Within PET-MAD-S 1.6 (machine-learned potential), TaWNb<sub>2</sub>Si<sub>4</sub>P<sub>4</sub> (I4mm) is found to have a Hill shear modulus of 92.53 GPa, a polycrystalline Young's modulus (Hill) of 234.2 GPa, a highest Gamma-point phonon wavenumber of the calculated cell of 518.6 1/cm, a formation energy referenced to the P4mm phases of TaNbSi<sub>2</sub>P<sub>2</sub> and WNbSi<sub>2</sub>P<sub>2</sub> of -1.416 meV/atom, a Poisson's ratio (Voigt–Reuss–Hill average) of 0.266 and an isotropic aggregate V<sub>P</sub> of 6.298 km s⁻¹. Ta4W5 (I4/mmm) was studied in EAM (force field), where its Hill shear modulus equals 108.3 GPa, its polycrystalline Young's modulus (Hill) equals 284.1 GPa, its elastic tensor component C<sub>11</sub> equals 370.8 GPa, its elastic tensor component C<sub>12</sub> equals 197.4 GPa, its elastic tensor component C<sub>13</sub> equals 189.4 GPa and its elastic tensor component C<sub>33</sub> equals 369.1 GPa. Ag2Zn2AlGaSe6 (P1) was studied in GGA-PBEsol, where its Hill shear modulus equals 21.59 GPa, its polycrystalline Young's modulus (Hill) equals 57.97 GPa, its highest Gamma-point phonon wavenumber of the calculated cell equals 371.6 1/cm, its formation energy referenced to the Cm phases of AgZnGaSe<sub>3</sub> and AgZnAlSe<sub>3</sub> equals 0.372 meV/atom, its Poisson's ratio (Voigt–Reuss–Hill average) equals 0.343 and its isotropic aggregate V<sub>P</sub> equals 4.097 km s⁻¹. Within GGA-PBEsol, Ba<sub>2</sub>Mg<sub>2</sub>BiSbH<sub>2</sub> (P2<sub>1</sub>/m) is found to have a Hill shear modulus of 24.06 GPa, a polycrystalline Young's modulus (Hill) of 58.48 GPa, a Poisson's ratio (Voigt–Reuss–Hill average) of 0.215, an isotropic aggregate V<sub>P</sub> of 3.477 km s⁻¹, a polycrystalline transverse sound velocity of 2.094 km s⁻¹ and a Debye temperature (elastic) of 236.4 K. Cd<sub>3</sub>Hg<sub>4</sub>STe<sub>6</sub> (Cm) was studied in GGA-PBEsol, where its Hill shear modulus equals 14.15 GPa, its polycrystalline Young's modulus (Hill) equals 38.29 GPa and its Poisson's ratio (Voigt–Reuss–Hill average) equals 0.353. Within MACE-MPA-0+D3(BJ) (machine-learned potential), Sb2STe2 (Pm) is found to have a Hill shear modulus of 14.94 GPa, a polycrystalline Young's modulus (Hill) of 38.43 GPa and a Poisson's ratio (Voigt–Reuss–Hill average) of 0.286. Within SevenNet-l3i5 (machine-learned potential), Y6AsBi3Sb2 (C2) is found to have a Hill shear modulus of 25.61 GPa, a polycrystalline Young's modulus (Hill) of 66.76 GPa, a highest Gamma-point phonon wavenumber of the calculated cell of 155.8 1/cm, a formation energy referenced to the C2/m phases of Y<sub>6</sub>AsSb<sub>5</sub> and Y<sub>6</sub>AsBi<sub>5</sub> of 0.714 meV/atom, a Poisson's ratio (Voigt–Reuss–Hill average) of 0.303 and an isotropic aggregate V<sub>P</sub> of 3.652 km s⁻¹. Hf<sub>2</sub>Ti<sub>2</sub>C<sub>3</sub>N (R-3m) was studied in MACE-MPA-0 (machine-learned potential), where its Hill shear modulus equals 183.8 GPa, its polycrystalline Young's modulus (Hill) equals 447.9 GPa, its elastic tensor component C<sub>11</sub> equals 514.2 GPa, its elastic tensor component C<sub>12</sub> equals 141.0 GPa, its elastic tensor component C<sub>13</sub> equals 146.0 GPa and its elastic tensor component C<sub>33</sub> equals 492.2 GPa. TiV<sub>2</sub>Ir (Ama2) was studied in PET-OMAD-S (machine-learned potential), where its Hill shear modulus equals 92.65 GPa, its polycrystalline Young's modulus (Hill) equals 241.7 GPa, its Poisson's ratio (Voigt–Reuss–Hill average) equals 0.304, its isotropic aggregate V<sub>P</sub> equals 5.662 km s⁻¹, its polycrystalline transverse sound velocity equals 3.003 km s⁻¹ and its Debye temperature (elastic) equals 416.4 K. Au<sub>2</sub>CuAgS<sub>8</sub> (P2) was studied in PET-OMat-S (machine-learned potential), where its Hill shear modulus equals 18.92 GPa, its polycrystalline Young's modulus (Hill) equals 48.38 GPa, its highest Gamma-point phonon wavenumber of the calculated cell equals 451.3 1/cm, its Poisson's ratio (Voigt–Reuss–Hill average) equals 0.279, its isotropic aggregate V<sub>P</sub> equals 3.338 km s⁻¹ and its polycrystalline transverse sound velocity equals 1.849 km s⁻¹. Al<sub>5</sub>Ga<sub>3</sub>N<sub>4</sub>P<sub>4</sub> (P1) was studied in PET-MAD-S 1.6 (machine-learned potential), where its Hill shear modulus equals 73.69 GPa, its polycrystalline Young's modulus (Hill) equals 184.4 GPa, its highest Gamma-point phonon wavenumber of the calculated cell equals 669.0 1/cm, its formation energy referenced to the Cm phases of Ga<sub>2</sub>NP and Al<sub>2</sub>NP equals 37.58 meV/atom, its Poisson's ratio (Voigt–Reuss–Hill average) equals 0.251 and its H<sub>V</sub> (empirical estimate) equals 11.13 GPa. Within PET-OMAD-S+D3(BJ) (machine-learned potential), In<sub>3</sub>GaTeSe<sub>2</sub>S (Pm) is found to have a Hill shear modulus of 17.12 GPa, a polycrystalline Young's modulus (Hill) of 43.84 GPa, a highest Gamma-point phonon wavenumber of the calculated cell of 308.0 1/cm, a formation energy referenced to the Pm phases of In<sub>4</sub>TeSe<sub>2</sub>S and Ga<sub>4</sub>TeSe<sub>2</sub>S of -1.859 meV/atom and a Poisson's ratio (Voigt–Reuss–Hill average) of 0.280. In<sub>4</sub>GaAs<sub>5</sub> (I-4) was studied in MACE-MPA-0 (machine-learned potential), where its Hill shear modulus equals 22.37 GPa, its polycrystalline Young's modulus (Hill) equals 58.96 GPa, its elastic tensor component C<sub>11</sub> equals 77.87 GPa, its elastic tensor component C<sub>12</sub> equals 38.39 GPa, its elastic tensor component C<sub>13</sub> equals 45.62 GPa and its elastic tensor component C<sub>33</sub> equals 71.43 GPa. CsCaHCl<sub>2</sub> (P4/mmm) was studied in r²SCAN, where its Hill shear modulus equals 17.03 GPa, its polycrystalline Young's modulus (Hill) equals 42.30 GPa, its elastic tensor component C<sub>11</sub> equals 63.04 GPa, its elastic tensor component C<sub>12</sub> equals 10.17 GPa, its elastic tensor component C<sub>13</sub> equals 14.23 GPa and its elastic tensor component C<sub>33</sub> equals 44.69 GPa. Within PET-MAD-S 1.6 (machine-learned potential), K2PtSb2 (Cmcm) is found to have a Hill shear modulus of 8.96 GPa, a polycrystalline Young's modulus (Hill) of 23.13 GPa, a Poisson's ratio (Voigt–Reuss–Hill average) of 0.291, an isotropic aggregate V<sub>P</sub> of 2.408 km s⁻¹, a polycrystalline transverse sound velocity of 1.308 km s⁻¹ and a Debye temperature (elastic) of 135.8 K. Within EAM (force field), Ag<sub>10</sub>Cu<sub>3</sub>Au (Pm) is found to have a Hill shear modulus of 32.76 GPa, a polycrystalline Young's modulus (Hill) of 89.52 GPa, a highest Gamma-point phonon wavenumber of the calculated cell of 208.8 1/cm, a formation energy referenced to the R-3m phases of Ag<sub>5</sub>Cu<sub>2</sub> and Ag<sub>5</sub>Au<sub>2</sub> of -21.93 meV/atom, a Poisson's ratio (Voigt–Reuss–Hill average) of 0.366 and an isotropic aggregate V<sub>P</sub> of 3.796 km s⁻¹. Mg5Zn2O7 (Immm) was studied in SevenNet-l3i5 (machine-learned potential), where its Hill shear modulus equals 84.07 GPa, its polycrystalline Young's modulus (Hill) equals 212.5 GPa and its Poisson's ratio (Voigt–Reuss–Hill average) equals 0.264. Hf<sub>2</sub>FeCo<sub>3</sub>Ni<sub>3</sub> (P1) was studied in MACE-MPA-0 (machine-learned potential), where its Hill shear modulus equals 66.53 GPa, its polycrystalline Young's modulus (Hill) equals 177.0 GPa, its highest Gamma-point phonon wavenumber of the calculated cell equals 320.9 1/cm, its formation energy referenced to the C2/m phases of Hf<sub>2</sub>FeCo<sub>6</sub> and Hf<sub>2</sub>FeNi<sub>6</sub> equals 17.49 meV/atom, its Poisson's ratio (Voigt–Reuss–Hill average) equals 0.331 and its isotropic aggregate V<sub>P</sub> equals 4.927 km s⁻¹. Within MACE-MPA-0 (machine-learned potential), V<sub>6</sub>Pd<sub>3</sub>NiAg<sub>2</sub> (C2/m) is found to have a Hill shear modulus of 61.89 GPa, a polycrystalline Young's modulus (Hill) of 165.5 GPa, a highest Gamma-point phonon wavenumber of the calculated cell of 242.3 1/cm, a formation energy referenced to the P4/mmm phases of V<sub>2</sub>PdAg and V<sub>2</sub>PdNi of 12.46 meV/atom, a Poisson's ratio (Voigt–Reuss–Hill average) of 0.337 and an isotropic aggregate V<sub>P</sub> of 5.377 km s⁻¹. Within GGA-PBEsol, Cu<sub>2</sub>InGaSe<sub>4</sub> (I-4) is found to have a Hill shear modulus of 9.77 GPa, a polycrystalline Young's modulus (Hill) of 25.95 GPa, a formation energy referenced to the I-42m phases of CuInSe<sub>2</sub> and CuGaSe<sub>2</sub> of -4.005 meV/atom and a Poisson's ratio (Voigt–Reuss–Hill average) of 0.328. ZrNbSn (I4/mmm) was studied in MACE-MPA-0 (machine-learned potential), where its Hill shear modulus equals 52.38 GPa, its polycrystalline Young's modulus (Hill) equals 139.4 GPa, its elastic tensor component C<sub>11</sub> equals 162.9 GPa, its elastic tensor component C<sub>12</sub> equals 128.9 GPa, its elastic tensor component C<sub>13</sub> equals 106.1 GPa and its elastic tensor component C<sub>33</sub> equals 236.2 GPa. Within SevenNet-l3i5 (machine-learned potential), RuAg6Ir2 (Immm) is found to have a Hill shear modulus of 23.15 GPa, a polycrystalline Young's modulus (Hill) of 65.19 GPa, a highest Gamma-point phonon wavenumber of the calculated cell of 207.7 1/cm, a Poisson's ratio (Voigt–Reuss–Hill average) of 0.408, an isotropic aggregate V<sub>P</sub> of 3.498 km s⁻¹ and a polycrystalline transverse sound velocity of 1.378 km s⁻¹. Within PET-OMat-S (machine-learned potential), Ti4Rh2Pt2CuAg3Al4 (I-42m) is found to have a Hill shear modulus of 34.23 GPa, a polycrystalline Young's modulus (Hill) of 95.42 GPa, a highest Gamma-point phonon wavenumber of the calculated cell of 313.7 1/cm, a formation energy referenced to the P-4m2 phases of Ti<sub>2</sub>RhPtCu<sub>2</sub>Al<sub>2</sub> and Ti<sub>2</sub>RhPtAg<sub>2</sub>Al<sub>2</sub> of 3.785 meV/atom and a Poisson's ratio (Voigt–Reuss–Hill average) of 0.394. Within MACE-MPA-0 (machine-learned potential), BiSb6As (R3m) is found to have a Hill shear modulus of 12.51 GPa, a polycrystalline Young's modulus (Hill) of 33.33 GPa, a highest Gamma-point phonon wavenumber of the calculated cell of 168.9 1/cm, a formation energy referenced to the R-3m phases of BiSb<sub>3</sub> and Sb<sub>3</sub>As of 11.87 meV/atom, a Poisson's ratio (Voigt–Reuss–Hill average) of 0.332 and an isotropic aggregate V<sub>P</sub> of 2.745 km s⁻¹.